Within r2SCAN+rVV10, a C atom (in C2H4O2; bonded to 2 O and C, and to C of the surface) of reacted acetic acid (turned into C3H7O2 (with CH3 from the slab, on Si)) on α-cristobalite SiO2(101) surface with 2.4 OSi(CH3)3 and 2.4 OH groups per nm² (at a coverage of 0.61/nm²) (remark: one of several forms of this termination; other products may be lower) is found to have a length of the shortest carbon–oxygen bond of 1.40 angstrom, a length of the longest carbon–oxygen bond of 1.44 angstrom, a C–C bond length of 1.52 angstrom, a carbon–carbon bond length to the surface of 1.52 angstrom and a height above the topmost non-hydrogen atom of the adsorbate-free surface of -0.9 angstrom. Within r2SCAN+rVV10, a C atom (bonded to 2 O and C) of intact adsorbed CF3COOH on Mo(110), with half a layer of O in threefold hollows (2×1) (coverage 0.89 per nm²) (remark: at best metastable, as a reacted form is lower) is found to have a length of the shortest carbon–oxygen bond of 1.25 angstrom, a length of the longest carbon–oxygen bond of 1.27 angstrom, a C–C bond length of 1.54 angstrom and a height above the topmost non-hydrogen atom of the adsorbate-free surface of 1.9 angstrom. Within r2SCAN+rVV10, a C atom (bonded to 2 O and C) of intact adsorbed EtCOOH on bare Rh(111) slab (at a coverage of 1.01/nm²) is found to have a length of the shortest carbon–oxygen bond of 1.23 angstrom, a length of the longest carbon–oxygen bond of 1.31 angstrom, a C–C bond length of 1.50 angstrom and a height above the topmost non-hydrogen atom of the adsorbate-free surface of 3.1 angstrom. Within r2SCAN+rVV10, a C atom (bonded to 2 O and C) of intact adsorbed EtCOOH on bare CoSi2(111), ending in a Si-Co-Si trilayer (coverage 0.91 per nm²) (remark: at best metastable, as a reacted form is lower) is found to have a length of the shortest carbon–oxygen bond of 1.26 angstrom, a length of the longest carbon–oxygen bond of 1.29 angstrom, a C–C bond length of 1.49 angstrom and a height above the topmost non-hydrogen atom of the adsorbate-free surface of 2.7 angstrom. Within r2SCAN+rVV10, a C atom (bonded to 2 O, and to O and Hf of the surface) of intact adsorbed CO2 on hydroxylated m-HfO2(-111) slab with 2.3 singly coordinated and 2.3 bridge-bonded OH groups per nm² of surface (at a coverage of 0.76/nm²) (remark: at best metastable, as a reacted form is lower) is found to have a length of the shortest carbon–oxygen bond of 1.24 angstrom, a length of the longest carbon–oxygen bond of 1.26 angstrom, a d(C–O_surf) of 1.37 angstrom, a d(C–Hf_surf) of 2.66 angstrom and a height above the topmost non-hydrogen atom of the adsorbate-free surface of -0.2 angstrom.